When tetragonal B4Fe4La (P4_2/n) is calculated with PBE, the largest site-resolved magnetic moment is 0.13 μ_B, the magnetic polarization J is 0.06 T, the magnitude of the spin polarisation P at the Fermi energy is 48 % and the E(lowest non-FM order) − E(FM) is 0.0 meV per magnetic atom.
When rhombohedral CrF12Mo3 (R-3) is calculated with PBE, the largest site-resolved magnetic moment is 2.27 μ_B, the magnetic polarization J is 0.00 T and the E(lowest non-FM order) − E(FM) is -47 meV per magnetic atom.
We ran r²SCAN+rVV10 on TlFeSbBr6 (P-1) (remark: the magnetic order is undecided) and found that its largest site-resolved magnetic moment is 3.57 μ_B, its magnetic polarization J is 0.16 T and its E(lowest non-FM order) − E(FM) is 0.0 meV per magnetic atom.
We ran PBE on trigonal GdLi3Sb2 (P-3m1) and found that its largest site-resolved magnetic moment is 6.93 μ_B, its magnetic polarization J is 0.00 T and its E(lowest non-FM order) − E(FM) is -6 meV per magnetic atom.
When rhombohedral F6NiTi (R-3) is calculated with r²SCAN+U+rVV10, the largest site-resolved magnetic moment is 1.76 μ_B, the magnetic polarization J is 0.00 T and the E(lowest non-FM order) − E(FM) is -2 meV per magnetic atom.
We ran r²SCAN on LaYMn4 (F-43m) and found that its largest site-resolved magnetic moment is 4.00 μ_B, its magnetic polarization J is 0.00 T, its magnitude of the spin polarisation P at the Fermi energy is 0.0 % and its E(lowest non-FM order) − E(FM) is -209 meV per magnetic atom.
When Fe7Ta6 mu phase is calculated with r²SCAN, the largest site-resolved magnetic moment is 2.60 μ_B, the magnetic polarization J is 0.00 T, the magnitude of the spin polarisation P at the Fermi energy is 0.0 % and the E(lowest non-FM order) − E(FM) is -16 meV per magnetic atom.
We ran PBE on rhombohedral B6EuNi12 (R-3m) and found that its largest site-resolved magnetic moment is 6.61 μ_B, its magnetic polarization J is 0.00 T, its magnitude of the spin polarisation P at the Fermi energy is 0.0 % and its E(lowest non-FM order) − E(FM) is -3 meV per magnetic atom.